Simulation summary

[r²SCAN+U+rVV10] AlNi2NaO6 [Pmm2], (010)-oriented surface, nonmagnetic calculation: surface energy per unit area = 0.26 J m⁻²
[r²SCAN] GaBe2PN4 [I-4], (110)-oriented surface: surface energy per unit area = 3.01 J m⁻²
[r²SCAN] AlGa2Ru2 [I4/mmm], (001)-oriented surface: surface energy per unit area = 0.91 J m⁻²
[r²SCAN] Ti2Ge3As [Amm2], (100) surface: surface energy per unit area = 0.69 J m⁻²
[r²SCAN+U+rVV10] β′-MoO3 [P21/c], (10-1) surface: surface energy per unit area = 0.66 J m⁻²
[r²SCAN] sulvanite-type copper vanadium telluride, (111)-oriented surface (remark: may be polar): surface energy per unit area = 0.53 J m⁻²
[r²SCAN] Ti7Ge16OsO48 [P2], (100)-oriented surface: surface energy per unit area = 0.66 J m⁻²
[r²SCAN] Ta7ThLa7SiO32 [P1], (321)-oriented surface: surface energy per unit area = 1.08 J m⁻²